DFT results

NiBr$_2$, ultrathin sheet, in-plane uniaxial ε = +1%, ⊥ shortest lattice translation by PET-OMat-S (machine-learned potential) → E$_{strained}$ − E$_{unstrained}$ 0.555 meV per atom, uniaxial stress (tension positive) 0.443 N/m